According to PET-OMAD-S (machine-learned potential), rhombohedral Ge3Sn6C (R3m) (3 GPa) has a min. optical phonon freq. at Γ (imag. as negative) of 21.83 1/cm. According to hybrid DFT (HSE06), LiNi2P2 (I4/mmm) (+4.5% biaxial strain in the (001) plane, other dimensions held) has a min. optical phonon freq. at Γ (imag. as negative) of 121.2 1/cm. According to hybrid DFT (HSE06), tetragonal cobalt nickel germanide CoNi2Ge3 (P4/mmm) has a min. optical phonon freq. at Γ (imag. as negative) of 31.98 1/cm. At the DFT (r2SCAN) level, rhombohedral YAgOS (R-3m) shows a min. optical phonon freq. at Γ (imag. as negative) of 75.62 1/cm.